Q: What does r²SCAN give for an isolated 0.65 nm thick (112) slab of TaP (I4_1md, tetragonal) (6 atomic layers thick, inequivalent surfaces, Ta termination on top, current in the [11-1] direction at 300 K) (remark: not checked against measurements; magnetic here, unlike the bulk, perhaps spuriously; functionals differ widely on its moments)?
A: The width-normalised Sharvin conductance G_Sh/W is 1.43 G₀/nm, the G_ballistic/A is 0.170 ×10¹⁵ S/m², the bulk-normalized ballistic conductance per area is 5.52, the bulk-normalized conductivity (CRTA, same τ as bulk) is 2.60 and the percentage of ballistic conductance carried by majority-spin electrons is 47 %.

Q: What does RPBE on rescaled r2SCAN geometries give for an isolated 0.24 nm thick (111) slab of Au (Fm-3m, cubic) (1 ML, T = 300 K, I ∥ [1-21]) (remark: not checked against measurements)?
A: The width-normalised Sharvin conductance G_Sh/W is 2.78 G₀/nm, the G_ballistic/A is 0.888 ×10¹⁵ S/m², the bulk-normalized ballistic conductance per area is 1.06 and the bulk-normalized conductivity (CRTA, same τ as bulk) is 1.28.

Task: estimate the PBEsol on rescaled r2SCAN geometries result for an isolated 0.73 nm thick (11-20) slab of WC (P-6m2, hexagonal) (5 atomic layers thick, [0001] transport direction, T = 300 K) (remark: not checked against measurements; functionals differ widely on its moments).
Answer: ballistic conductance per unit width at E − E_F = -0.2 eV 3.97 G₀/nm, ballistic conductance per unit width at E − E_F = -0.1 eV 3.64 G₀/nm, ballistic conductance per unit width at E − E_F = +0.1 eV 6.68 G₀/nm and ballistic conductance per unit width at E − E_F = +0.2 eV 6.93 G₀/nm

Task: estimate the r²SCAN result for an isolated 0.93 nm thick (100) slab of AlMo3 (Pm-3n, cubic) (7 atomic layers thick, two Al/Mo-terminated surfaces, T = 300 K, current parallel to the more resistive in-plane <100> axis) (remark: not checked against measurements).
Answer: width-normalised Sharvin conductance G_Sh/W 7.70 G₀/nm, G_ballistic/A 0.643 ×10¹⁵ S/m², bulk-normalized ballistic conductance per area 1.12 and bulk-normalized conductivity (CRTA, same τ as bulk) 0.964

Q: What does RPBE on rescaled r2SCAN geometries give for an isolated 1.17 nm thick (010) slab of NiSi (Pnma, orthorhombic) (7 layers of atoms, upper face decorated with ordered oxygen adatoms (3.5 nm⁻²), J ∥ [001], T = 300 K) (remark: not checked against measurements)?
A: The ballistic conductance per unit width at E − E_F = -0.2 eV is 4.50 G₀/nm, the ballistic conductance per unit width at E − E_F = -0.1 eV is 5.06 G₀/nm, the ballistic conductance per unit width at E − E_F = +0.1 eV is 5.64 G₀/nm and the ballistic conductance per unit width at E − E_F = +0.2 eV is 5.22 G₀/nm.

Q: What does RPBE on rescaled r2SCAN geometries give for a free-standing 1.86 nm thick (111) film of Cu (Fm-3m) (9 atomic layers, with 9 N atoms/nm² adsorbed in an ordered layer on the top face, 300 K, current along [10-1]) (remark: not checked against measurements)?
A: The width-normalised Sharvin conductance G_Sh/W is 17.9 G₀/nm, the G_ballistic/A is 0.725 ×10¹⁵ S/m², the bulk-normalized ballistic conductance per area is 0.648, the bulk-normalized conductivity (CRTA, same τ as bulk) is 0.455 and the ballistic conductance normalised by that of the bare film for the same transport direction is 0.642.

Q: What does PBEsol on rescaled r2SCAN geometries give for a free-standing 3.05 nm thick (110) film of NiSi2 (Fm-3m) (16 atomic layers, 300 K, current along [001]) (remark: not checked against measurements)?
A: The width-normalised Sharvin conductance G_Sh/W is 19.7 G₀/nm, the G_ballistic/A is 0.499 ×10¹⁵ S/m², the bulk-normalized ballistic conductance per area is 0.904 and the bulk-normalized conductivity (CRTA, same τ as bulk) is 0.761.

Q: What does PBEsol on rescaled r2SCAN geometries give for an isolated 3.04 nm thick (110) slab of AlNi (Pm-3m, cubic) (15 layers of atoms, upper face decorated with ordered fluorine adatoms (8.6 nm⁻²), J ∥ [001], T = 300 K) (remark: not checked against measurements)?
A: The width-normalised Sharvin conductance G_Sh/W is 33.6 G₀/nm, the G_ballistic/A is 0.857 ×10¹⁵ S/m², the bulk-normalized ballistic conductance per area is 0.862, the bulk-normalized conductivity (CRTA, same τ as bulk) is 0.697 and the ballistic conductance normalised by that of the bare film for the same transport direction is 0.896.

Q: What does GGA-PBEsol give for an isolated 0.69 nm thick (100) slab of Co (Fm-3m, cubic) (4 atomic layers thick, [011] transport direction, T = 300 K) (remark: not checked against measurements; a lower magnetic state may have been missed)?
A: The ballistic conductance per unit width at E − E_F = -0.2 eV is 14.3 G₀/nm, the ballistic conductance per unit width at E − E_F = -0.1 eV is 13.6 G₀/nm, the ballistic conductance per unit width at E − E_F = +0.1 eV is 14.4 G₀/nm and the ballistic conductance per unit width at E − E_F = +0.2 eV is 14.9 G₀/nm.

Q: What does PBEsol on rescaled r2SCAN geometries give for an isolated 0.65 nm thick (11-20) slab of MoP (P-6m2, hexagonal) (4 atomic layers thick, [0001] transport direction, T = 300 K) (remark: not checked against measurements)?
A: The ballistic conductance per unit width at E − E_F = -0.2 eV is 6.86 G₀/nm, the ballistic conductance per unit width at E − E_F = -0.1 eV is 6.03 G₀/nm, the ballistic conductance per unit width at E − E_F = +0.1 eV is 5.45 G₀/nm and the ballistic conductance per unit width at E − E_F = +0.2 eV is 5.77 G₀/nm.

Q: What does r²SCAN give for a free-standing 0.62 nm thick (001) film of Ru2Si (Pnma) (10 atomic layers, both faces Si-terminated and cut 0.24 Å above the next Ru layer, 300 K, current along [100]) (remark: not checked against measurements)?
A: The width-normalised Sharvin conductance G_Sh/W is 4.93 G₀/nm, the G_ballistic/A is 0.620 ×10¹⁵ S/m², the bulk-normalized ballistic conductance per area is 1.24 and the bulk-normalized conductivity (CRTA, same τ as bulk) is 1.69.

Task: estimate the RPBE on rescaled r2SCAN geometries result for a free-standing 1.11 nm thick (100) film of W (Im-3m) (7 atomic layers, 300 K, current along [011]) (remark: not checked against measurements; the relaxation wasn't fully converged; functionals differ widely on its moments).
Answer: ballistic conductance per unit width at E − E_F = -0.2 eV 10.4 G₀/nm, ballistic conductance per unit width at E − E_F = -0.1 eV 11.7 G₀/nm, ballistic conductance per unit width at E − E_F = +0.1 eV 13.8 G₀/nm and ballistic conductance per unit width at E − E_F = +0.2 eV 13.9 G₀/nm

Task: estimate the PBEsol on rescaled r2SCAN geometries result for an isolated 0.73 nm thick (110) slab of Ag (Fm-3m, cubic) (5 atomic layers thick, [1-10] transport direction, T = 300 K) (remark: not checked against measurements).
Answer: width-normalised Sharvin conductance G_Sh/W 9.07 G₀/nm, G_ballistic/A 0.981 ×10¹⁵ S/m², bulk-normalized ballistic conductance per area 1.06 and bulk-normalized conductivity (CRTA, same τ as bulk) 1.03

Task: estimate the r²SCAN result for an isolated 0.32 nm thick (11-20) slab of Pd2Si (P-62m, hexagonal) (asymmetric slab of 5 atomic layers, Pd-terminated top surface cut 0.44 Å above the next Pd plane, T = 300 K, transport along [1-100]) (remark: not checked against measurements).
Answer: ballistic conductance per unit width at E − E_F = -0.2 eV 1.54 G₀/nm, ballistic conductance per unit width at E − E_F = -0.1 eV 1.39 G₀/nm, ballistic conductance per unit width at E − E_F = +0.1 eV 2.33 G₀/nm and ballistic conductance per unit width at E − E_F = +0.2 eV 2.59 G₀/nm

Task: estimate the r²SCAN result for an isolated 3.01 nm thick (110) slab of CoSi2 (Fm-3m, cubic) (16 atomic layers thick, [001] transport direction, T = 300 K) (remark: not checked against measurements).
Answer: width-normalised Sharvin conductance G_Sh/W 21.5 G₀/nm, G_ballistic/A 0.555 ×10¹⁵ S/m², bulk-normalized ballistic conductance per area 0.701 and bulk-normalized conductivity (CRTA, same τ as bulk) 0.478

Task: estimate the PBEsol on rescaled r2SCAN geometries result for an isolated 3.02 nm thick (0001) slab of Os (P6_3/mmc, hexagonal) (14 atomic layers thick, [1-100] transport direction, T = 300 K) (remark: not checked against measurements).
Answer: width-normalised Sharvin conductance G_Sh/W 47.6 G₀/nm, G_ballistic/A 1.22 ×10¹⁵ S/m², bulk-normalized ballistic conductance per area 1.08 and bulk-normalized conductivity (CRTA, same τ as bulk) 0.986